Calculated properties

Crystal, Space group, Theory, ⟨ħω_p⟩ [eV]
ordered Hf0.5Zr0.5Ni, "Pmc2_1, No. 26", "r²SCAN, from the Fermi surface", 3.20
ZrNi4Sn, "F-43m, No. 216", "r²SCAN, from the Fermi surface", 2.77